Q: What does r2SCAN+rVV10 give for an isolated slab with 6 metal-atom layers built from bulk ferroelectric Pca21 HfO₂ in the (010) orientation (polar axis c, 2×1 cell, bare, doped with 1 La for Hf and 1 interstitial H per 53 Å² cell, dopants in the middle layers) (remark: not checked against measurements)?
A: The mean CN_eff(La) is 7.9, the average bond length d_avg at the La site is 2.460 Å, the average net Bader charge per La atom is 2.15 e, the shortest d(La–H) is 4.58 Å and the mean change of the bond vectors well away from the dopants is 0.10 Å.